Calculated properties

r2SCAN+U predicts that Mn3Br5 (Pm) has a computed band gap of 2.03 eV.
r2SCAN+rVV10 predicts that BeNaN (P4_2/mmc, #131) has a net moment of 0.00 μB per atom.
r2SCAN+U gives TcCrSbO6 (P4_2nm, #102) an energy of formation of -1.92 eV per atom.
DD-r2SCANH with spin-orbit coupling gives scheelite-type ReAgO4 a computed band gap of 4.36 eV.
r2SCAN gives VLuCa2O6 (P2_1/c, #14) a computed least direct gap of 1.90 eV.
r2SCAN gives NaLiGd2O4 (P2/c) an energy of formation of -2.99 eV per atom.
r2SCAN gives U3BaK4O12 (Im-3m, #229) a net moment of 0.00 μB per atom.
r2SCAN gives Mn3CrP4 (Pm, #6) an energy of formation of -0.55 eV per atom.